* zinc-blende AlAs (space group F-43m), Be on Al's site next to interstitial H, charge 0, C3v symmetry, local vibrational mode: the highest of 5, mainly a stretch of As-H: r²SCAN (remark: the neighbours' giving way would lower it by roughly 2%) 1D anharmonic fundamental frequency along this mode 2061 1/cm, first-overtone band position including anharmonicity 4096 1/cm, anharmonically corrected fundamental band position after H-to-D exchange 1474 1/cm, frequency ratio r = ω_H/ωD including anharmonicity 1.398, relative anharmonic correction to the harmonic frequency -2.4 %